Simulation summary

Formula & Space group & Case & Method & Remark & Top optical phonon [cm-1] \\
\hline
Al1 As1 In3 Sb3 & Cm & uniaxial [100] strain of -1.5%, laterally clamped & r2SCAN & without LO-TO splitting & 329 \\